Calculated properties

When a substrate-free HfO2 film 6 cation layers thick, cut parallel to the (110) plane of the tetragonal P42/nmc crystal (indices for (a, b, c) = (3.6, 3.6, 5.2) Å, 2 HF(ads) per 26 Å² on each side) is calculated with one-shot HSE06 on r2SCAN+rVV10 orbitals and geometries (remark: not checked against measurements), the E(parent bulk) − E(monoclinic P21/c bulk) is 155.5 meV per cation.